{"formula": "rhombohedral GaBAsSb", "sg": "R3m, No. 160", "case": "neutral vacant As site (VAs), 28 atoms per supercell", "xc": "LDA", "maximum change in position of a host atom [Å]": 0.541}
{"formula": "rhombohedral InGaZnO4", "sg": "R3m, No. 160", "case": "neutral H interstitial (H_{i}), 28 atoms per supercell", "xc": "PBEsol", "maximum change in position of a host atom [Å]": 0.424}
{"formula": "hexagonal ordered W0.5Mo0.5S2", "sg": "P-6m2, No. 187", "case": "neutral Mo interstitial (Mo_{i}), 24 atoms per supercell", "xc": "PBE+D3(BJ)", "maximum change in position of a host atom [Å]": 0.962}
{"formula": "TiSi", "sg": "Cmmm", "case": "neutral N interstitial, 32-atom cell", "xc": "PBEsol", "maximum change in position of a host atom [Å]": 0.396}
{"formula": "orthorhombic FeAl6", "sg": "Cmcm, No. 63", "case": "neutral B interstitial (B_{i}), 28 atoms per supercell", "xc": "PBEsol", "maximum change in position of a host atom [Å]": 0.265}
{"formula": "ZrMoN2", "sg": "P-6m2", "case": "neutral H interstitial, 32-atom cell", "xc": "r2SCAN", "maximum change in position of a host atom [Å]": 0.082}
{"formula": "In2AlGaS6", "sg": "R3", "case": "neutral Li interstitial, 30-atom cell", "xc": "PBEsol", "maximum change in position of a host atom [Å]": 0.356}
{"formula": "beta-K2CO3", "sg": "C2/c, No. 15", "case": "neutral Cu interstitial (Cu_{i}), 36 atoms per supercell", "xc": "r2SCAN", "maximum change in position of a host atom [Å]": 1.447}
{"formula": "AlB2-type YB2", "case": "neutral B interstitial (B_{i}), 36-atom supercell at -1% (0001) epitaxial strain", "xc": "PBE", "maximum change in position of a host atom [Å]": 0.900}
{"formula": "MgAu2Al", "sg": "P63/mmc", "case": "neutral Mg interstitial, 32-atom cell", "xc": "PBE", "maximum change in position of a host atom [Å]": 0.672}
{"formula": "trigonal WMoSe3Te", "sg": "P3m1, No. 156", "case": "neutral Li interstitial (Li_{i}), 24 atoms per supercell", "xc": "rev-vdW-DF2", "maximum change in position of a host atom [Å]": 0.105}
{"formula": "Nb5Te4", "sg": "I4/m", "case": "neutral Te interstitial, 27-atom cell", "xc": "PBEsol", "maximum change in position of a host atom [Å]": 0.473}
{"formula": "B2 CsCl", "case": "neutral Cl interstitial (Cl_{i}), 32 atoms per supercell", "xc": "PBEsol", "maximum change in position of a host atom [Å]": 0.644}
{"formula": "cubic MgO", "sg": "Fm-3m, No. 225", "case": "neutral O interstitial (O_{i}), 54 atoms per supercell", "xc": "r2SCAN", "maximum change in position of a host atom [Å]": 0.694}
{"formula": "orthorhombic Ti2CoNiSi8", "sg": "Cmmm, No. 65", "case": "neutral Ni interstitial (Ni_{i}), 24 atoms per supercell", "xc": "PBE", "maximum change in position of a host atom [Å]": 0.089}
{"formula": "wurtzite BN", "case": "neutral N interstitial (N_{i}), 36 atoms per supercell", "xc": "PBEsol", "maximum change in position of a host atom [Å]": 0.611}
{"formula": "WGeSi", "sg": "I4mm", "case": "neutral H interstitial, 27-atom cell", "xc": "PBEsol", "maximum change in position of a host atom [Å]": 0.151}
{"formula": "rhombohedral MnFeTi2O6", "sg": "R3, No. 146", "case": "neutral Fe interstitial (Fe_{i}), 40 atoms per supercell", "xc": "PBEsol", "remark": "not the ground state", "maximum change in position of a host atom [Å]": 0.390}
{"formula": "wurtzite ZnO", "case": "neutral O interstitial (O_{i}), 36 atoms per supercell", "xc": "PBE", "maximum change in position of a host atom [Å]": 0.765}
{"formula": "Ti5Ge3", "sg": "P63/mcm", "case": "neutral H interstitial, 32-atom cell", "xc": "PBE", "maximum change in position of a host atom [Å]": 0.010}
{"formula": "orthorhombic RuIn2", "sg": "Fddd, No. 70", "case": "neutral H interstitial (H_{i}), 24 atoms per supercell", "xc": "PBEsol", "maximum change in position of a host atom [Å]": 0.097}
{"formula": "monoclinic ordered Si0.5Ge0.5", "sg": "Cm, No. 8", "case": "neutral H interstitial (H_{i}), 32 atoms per supercell", "xc": "PBEsol", "maximum change in position of a host atom [Å]": 0.495}
{"formula": "cubic AuIn2", "sg": "Fm-3m, No. 225", "case": "neutral H interstitial (H_{i}), 24 atoms per supercell", "xc": "PBEsol", "maximum change in position of a host atom [Å]": 0.235}
{"formula": "tetragonal CuO", "sg": "P42/mmc, No. 131", "case": "neutral O interstitial (O_{i}), 32 atoms per supercell", "xc": "PBE", "maximum change in position of a host atom [Å]": 0.695}
{"formula": "Ba3P4", "sg": "Cc", "case": "neutral H interstitial, 28-atom cell", "xc": "r2SCAN", "maximum change in position of a host atom [Å]": 0.226}
{"formula": "stishovite (SiO2)", "sg": "P42/mnm", "case": "neutral H interstitial, 24-atom cell", "xc": "PBEsol", "maximum change in position of a host atom [Å]": 0.204}
{"formula": "CuAlCl4", "sg": "P-42c", "case": "neutral Cu interstitial, 24-atom cell", "xc": "r2SCAN", "maximum change in position of a host atom [Å]": 0.846}
{"formula": "O3-NaCoO2", "sg": "R-3m, No. 166", "case": "neutral O interstitial (O_{i}), 28 atoms per supercell", "xc": "PBEsol", "maximum change in position of a host atom [Å]": 0.530}
{"formula": "rhombohedral NaLiNb2O6", "sg": "R3, No. 146", "case": "neutral Li interstitial (Li_{i}), 40 atoms per supercell", "xc": "PBE", "maximum change in position of a host atom [Å]": 0.398}
{"formula": "hexagonal Hf9W4S", "sg": "P63/mmc, No. 194", "case": "neutral S interstitial (S_{i}), 28 atoms per supercell", "xc": "PBEsol", "maximum change in position of a host atom [Å]": 0.163}
{"formula": "hexagonal RuIr", "sg": "P-6m2, No. 187", "case": "neutral H interstitial (H_{i}), 36 atoms per supercell", "xc": "PBEsol", "maximum change in position of a host atom [Å]": 0.050}
{"formula": "monoclinic ordered GeS0.5Te0.5", "sg": "Cm, No. 8", "case": "neutral H interstitial (H_{i}), 36 atoms per supercell", "xc": "PBE", "maximum change in position of a host atom [Å]": 0.451}